DFT results

a-In-Zn-O (cation ratio In:Zn = 2:1), O atom (bonded to 2 In and 2 Zn; 2.79 Å from the defect) at an O vacancy holding one H (charge +1; as H on metal; the missing O was bonded to 3 In and 1 Zn; nearest metals In at 1.9 Å, In at 2.3 Å, In at 2.3 Å, Zn at 2.7 Å and In at 3.3 Å); LAK on r2SCAN geometries (remark: such values missed their lab check; a learned potential made the glass); C_Q(¹⁷O): 1.73 MHz